Computed values

- Zn2SeS (R3m), (11-20) surface: r²SCAN VBM depth below vacuum 6.07 eV